| compound | space group | case | method | remark | result |
|---|---|---|---|---|---|
| monoclinic ZrO2 | - | rhodium incorporated on the zirconium sublattice (RhZr), net magnetization 1 μB (q = -4), 0 μB (q = -5), metastable geometry for q = -5 | HISS | one charge is never the lowest (negative U); it has rearranged away from the named sites | ΔQ (-4/-5) 8.61 amu^½ Å; maximum atomic displacement between charge states -4 and -5 0.75 Å |
| β-Si3N4 | P63/m | hydrogen–oxygen defect pair (H_i–O_i), N↑ − N↓ equivalent to 0 μB at q = +1 and 1 μB at q = 0 | DD-r²SCAN | one charge is never the lowest (negative U) | ΔQ (+1/0) 2.57 amu^½ Å; maximum atomic displacement between charge states +1 and 0 0.44 Å |
| c-In2O3 | - | iron incorporated on the indium sublattice (FeIn), In site, CN = 6 (O), d_avg = 2.18 Å, M = 3 μB (q = +2), 4 μB (q = +1), metastable at q = +1 | r²SCAN | - | ΔQ (+2/+1) 2.33 amu^½ Å; maximum atomic displacement between charge states +2 and +1 0.26 Å |
| 4H-SiC | - | palladium incorporated on the silicon sublattice (PdSi), Si(h) site, total magnetization 0 μ_B (q = +2) and 1 μ_B (q = +1) | DD-r²SCAN | - | ΔQ (+2/+1) 0.78 amu^½ Å; maximum atomic displacement between charge states +2 and +1 0.10 Å |
| diamond cubic Si | - | carbon–vacancy defect pair (CSi–VSi), N↑ − N↓ equivalent to 1 μB at q = +1 and 0 μB at q = 0 | HISS | the spin is unsure; may be a broken-symmetry spin state | ΔQ (+1/0) 3.93 amu^½ Å; maximum atomic displacement between charge states +1 and 0 0.40 Å |
| Si2N2O | Cmc21 | silicon monovacancy (VSi), net magnetization 0 μB (q = 0), 1 μB (q = -1), metastable geometry for q = 0 | r²SCAN | a lower electronic state was found; one charge is never the lowest (negative U) | ΔQ (0/-1) 1.90 amu^½ Å; maximum atomic displacement between charge states 0 and -1 0.16 Å |
| C | Fd-3m | Fe on C's site, net spin 0 μB at charge 0 and 1 μB at charge -1 | HSE | - | ΔQ (0/-1) 0.86 amu^½ Å; maximum atomic displacement between charge states 0 and -1 0.11 Å |
| interstitial-type O defect near the boundary of non-crystalline HfO2 on non-crystalline SiO2 | - | in SiO2 (amorphous), d = 0.7 Å from interface 2, bonded neighbours 1 Hf + 1 Si and 2 Hf + 1 Si in charge states 0 and -2, respectively | HSE | one site in one model; a metastable level; the defect moves or rebonds away from this site; its depth differs with its charge; this method missed its lab check; includes rebonding | ΔQ (0/-1) 21.8 amu^½ Å |
| α-Al2O3 | R-3c | phosphorus incorporated on the oxygen sublattice (PO), net magnetization 0 μB (q = +3), 1 μB (q = +2), metastable geometry for q = +3 | DD-r²SCAN | it has rearranged away from the named sites; one charge is never the lowest (negative U) | ΔQ (+3/+2) 3.58 amu^½ Å; maximum atomic displacement between charge states +3 and +2 0.47 Å |
| InGaZnO4 | P2/m | Se on O's site, with its cations ordered, on the O site with 1 Ga + 3 In neighbours at a mean 2.15 Å, net spin 0 μB at charge +4 and 1 μB at charge +3 | HISS | it has rearranged away from the named sites; one charge is never the lowest (negative U); an unsure charge correction | ΔQ (+4/+3) 4.69 amu^½ Å; maximum atomic displacement between charge states +4 and +3 0.34 Å |
| zinc-blende Si0.5Ge0.5 | F-43m | mercury incorporated on the silicon sublattice (HgSi), alloy with ordered site occupancy, spin-only moment 2 μ_B at charge state 0, 1 μ_B at charge state -1 | HISS | the spin is unsure | ΔQ (0/-1) 2.39 amu^½ Å; maximum atomic displacement between charge states 0 and -1 0.11 Å |
| monoclinic HfO2 | P21/c | Pd on Hf's site, net spin 0 μB at charge -2 and 1 μB at charge -3 | HSE | - | ΔQ (-2/-3) 2.13 amu^½ Å; maximum atomic displacement between charge states -2 and -3 0.20 Å |
| alpha-quartz SiO2 | P3221 | Mg on Si's site, net spin 1 μB at charge -1 and 0 μB at charge -2 | HSE | - | ΔQ (-1/-2) 2.56 amu^½ Å; maximum atomic displacement between charge states -1 and -2 0.21 Å |
| beta-Ga2O3 | C2/m | N on O's site, on the O site with 3 Ga neighbours at a mean 1.87 Å, net spin 0 μB at charge +1 and 1 μB at charge 0 | HSE | - | ΔQ (+1/0) 4.28 amu^½ Å; maximum atomic displacement between charge states +1 and 0 0.59 Å |
| O vacancy near the nitrided SiO2/4H-SiC interface (polar faces) | - | SiO2/Si-face 4H-SiC(0001) after nitridation, within the amorphous SiO2 layer 3.0 Å from interface 1, bonded neighbors of the site: 2 Si | HSE | one site in one model; a metastable level; this method missed its lab check; includes rebonding | ΔQ (+1/0) 9.0 amu^½ Å |
| diamond-cubic Ge | Fd-3m | substitutional mercury impurity (HgGe), N↑ − N↓ equivalent to 2 μB at q = 0 and 1 μB at q = -1 | HISS | the spin is unsure | ΔQ (0/-1) 2.12 amu^½ Å; maximum atomic displacement between charge states 0 and -1 0.08 Å |
| hexagonal La2O3 | P-3m1 | Zr on La's site, net spin 0 μB at charge +1 and 1 μB at charge 0, in a metastable form at charge +1 | HISS | - | ΔQ (+1/0) 2.83 amu^½ Å; maximum atomic displacement between charge states +1 and 0 0.15 Å |
| SiO2/GaN(1-100) interface with a nearby oxygen vacancy | - | a-SiO2 side, 4.3 Å from interface 2, site with 2 Si nearest neighbors | HSE | one site in one model; a metastable level; this method missed its lab check; includes rebonding | ΔQ (+1/0) 13.1 amu^½ Å |
| zinc-blende GaAs | F-43m | nickel in an interstitial position (Ni_i), net magnetization 1 μB (q = +1), 0 μB (q = 0), metastable geometry for q = 0 | HISS | - | ΔQ (+1/0) 10.50 amu^½ Å; maximum atomic displacement between charge states +1 and 0 1.32 Å |
| O-vacancy defect near the interface of an amorphous SiO2 film on amorphous InGaZnO4 (model #2) | - | a-SiO2 side, 1.7 Å from interface 1, site with 2 Si nearest neighbors | HSE | one site in one model; a metastable level; a nearby site is lower; a lower state of another sort isn't counted; includes a wider rearrangement of the stack; not converged with the cell's size; this method missed its lab check; includes rebonding | ΔQ (+1/0) 25.1 amu^½ Å |
| wurtzite GaN | P63mc | Si on N's site, net spin 2 μB at charge +1 and 1 μB at charge 0 | DD-r²SCAN | one charge is never the lowest (negative U); the same atoms are lower as another defect | ΔQ (+1/0) 1.55 amu^½ Å; maximum atomic displacement between charge states +1 and 0 0.10 Å |
| interstitial H near the interface of Si3N4 on the polar faces of GaN | - | 5.4 Å into the GaN from interface 2, the N face, (000-1), of GaN against Si3N4, bonded to 1 Ga + 1 N at charge +1, bonded to 3 Ga at charge -1 | HSE | one site in one model; this method missed its lab check; includes rebonding | ΔQ (+1/-1) 7.4 amu^½ Å |
| interstitial H near the GeO2/Ge(001) interface | - | z = 3.7 Å into a-GeO2 (z = 0 at interface 1), nearest bonded atoms 1 O at q = +1 and 1 O at q = -1 | HSE | one site in one model; the H stays a proton, with its electrons on the stack's own atoms; this method missed its lab check; includes rebonding | ΔQ (+1/0) 7.8 amu^½ Å |
| interstitial-type H defect near the boundary of non-crystalline HfO2 on non-crystalline In3GaZn2O8 | - | 7.0 Å from interface 2 in a-In3GaZn2O8, bonded to 1 O for q = +1 and to 2 In for q = -1 | HSE | one site in one model; one charge is only metastable; the glass itself may hold the carrier; its depth differs with its charge; this method missed its lab check; includes rebonding | ΔQ (+1/-1) 13.4 amu^½ Å |
| interstitial-type H defect near the boundary of non-crystalline Al2O3 on non-crystalline InGa3Zn2O8 | - | 0.6 Å from interface 1 in a-InGa3Zn2O8, bonded to 1 O for q = +1 and to 1 Zn for q = -1 | HSE | one site in one model; one charge is only metastable; the glass itself may hold the carrier; this method missed its lab check; includes rebonding | ΔQ (+1/-1) 8.2 amu^½ Å |
| V_O near an interface of Hf0.5Zr0.5O2/SiO2/Si(001) | - | 2.8 Å into the amorphous Hf0.5Zr0.5O2 from interface 3, the second interface of SiO2 with Hf0.5Zr0.5O2, at a site bonded to 1 Hf + 3 Zr | HSE | one site in one model; a metastable level; the defect moves or rebonds away from this site; a lower structure may be missing; this method missed its lab check; includes rebonding | ΔQ (+2/+1) 14.5 amu^½ Å |
| V_O near an interface of HfO2/SiO2/Si(001) | - | 0.1 Å into the amorphous HfO2 from interface 2, the first interface of SiO2 with HfO2, at a site bonded to 2 Hf + 1 Si | HSE | one site in one model; one charge is only metastable; the glass itself may hold the carrier; a nearby site is lower; a lower state of another sort isn't counted; the defect moves or rebonds away from this site; not converged with the cell's size; this method missed its lab check; includes rebonding | ΔQ (+1/0) 23.8 amu^½ Å |
| interstitial-type H defect near the boundary of non-crystalline Al2O3 on non-crystalline InGaZn4O7 | - | 1.2 Å from interface 1 in a-InGaZn4O7, bonded to 1 O for q = +1 and to 1 In for q = -1 | HSE | one site in one model; one charge is only metastable; the glass itself may hold the carrier; its depth differs with its charge; this method missed its lab check; includes rebonding | ΔQ (+1/-1) 14.8 amu^½ Å |
| Ga dangling-bond centre with two As and one O neighbours near the interface of Al2O3 and cation-terminated In0.5Ga0.5As(001) | - | interface 2: In0.5Ga0.5As(001)/Al2O3, lower In0.5Ga0.5As face, cation termination, 0.3 Å into In0.5Ga0.5As | HSE | one site in one model; one charge is only metastable; its depth differs with its charge; this method failed its lab check on Si and SiC; includes rebonding | ΔQ (+1/-1) 19.8 amu^½ Å |
| interstitial-type H defect near the boundary of non-crystalline Al2O3 on non-crystalline InGaZnO4 | - | 6.5 Å from interface 2 in a-InGaZnO4, bonded to 1 O for q = +1 and to 2 Zn for q = -1 | HSE | one site in one model; one charge is only metastable; the glass itself may hold the carrier; this method missed its lab check; includes rebonding | ΔQ (+1/-1) 19.9 amu^½ Å |